First-principles data

Formula & Space group & Case & Method & Result \\
\hline
LaCoAl & Pbcm & - & DFT-r2SCAN & electronic density of states near the Fermi level (within about 0.4 eV) 0.695 states/eV per atom \\
AlB2-type yttrium diboride & - & Ag dopant on an Y site, 1 of 8 replaced & DFT-r2SCAN & electronic density of states near the Fermi level (within about 0.4 eV) 0.233 states/eV per atom \\
Ca$_{6}$Pd$_{5}$ & C2/m & - & DFT-HSE06 & electronic density of states near the Fermi level (within about 0.4 eV) 0.331 states/eV per atom \\
ZrPd$_{2}$Si$_{2}$ & Cmc2$_{1}$ & neutral Pd-on-Si antisite (5-fold site), cell size N$_{atoms}$ = 30 & DFT-r2SCAN & electronic density of states near the Fermi level (within about 0.4 eV) 0.448 states/eV per atom \\
La$_{2}$Pt$_{4}$ZnGa$_{3}$ & P$\bar{4}$m2 & neutral La-on-Ga antisite (5-fold site), cell size N$_{atoms}$ = 30 & DFT-HSE06 & electronic density of states near the Fermi level (within about 0.4 eV) 0.520 states/eV per atom \\
TaPd9Sb2 & P4/mmm & Zn substituting for Pd (site 1 of 4), 5.56% Zn & DFT-r2SCAN & electronic density of states near the Fermi level (within about 0.4 eV) 0.561 states/eV per atom \\
Ca$_{2}$PtAu & Fm$\bar{3}$m & Y dopant on a Ca site, 1 of 16 replaced & MS0 & electronic density of states near the Fermi level (within about 0.4 eV) 0.463 states/eV per atom \\
SrW4O12 & Im-3m & neutral O interstitial, 34-atom cell & DFT (LDA) & electronic density of states near the Fermi level (within about 0.4 eV) 0.367 states/eV per atom \\
CrPd$_{14}$Ag & P4/mmm & Ni dopant on a Pd site (site 1 of 5), 1 of 28 replaced & DFT-HSE06 & electronic density of states near the Fermi level (within about 0.4 eV) 0.584 states/eV per atom; spin polarization around the Fermi energy 51.39 %; maximum site-projected spin moment 3.635 μ_B \\
Ta$_{6}$VRu & I4/mmm & Cu dopant on a Ru site, 1 of 4 replaced & DFT-PBEsol & electronic density of states near the Fermi level (within about 0.4 eV) 0.977 states/eV per atom \\
MnNiCd$_{6}$ & P4/mmm & - & DFT-r2SCAN & electronic density of states near the Fermi level (within about 0.4 eV) 0.373 states/eV per atom; spin polarization around the Fermi energy -14.82 %; maximum site-projected spin moment 3.928 μ_B \\
Sc$_{4}$CuC$_{2}$Sb & P$\bar{6}$m2 & neutral C vacancy, cell size N$_{atoms}$ = 32 & DFT (LDA) & electronic density of states near the Fermi level (within about 0.4 eV) 0.608 states/eV per atom \\